Simulation summary

According to r2SCAN+rVV10, a free-standing (110) film of 8 cation layers cut from monoclinic (P21/c) Hf0.5Zr0.5O2 (Hf and Zr in alternate planes, at +1.5% biaxial strain, bare) (remark: not checked against measurements) has an effective coordination number in cation layer 7 (counted from the face with the higher vacuum level) of 6.4 and an effective coordination number in cation layer 8 (counted from the face with the higher vacuum level) of 5.3.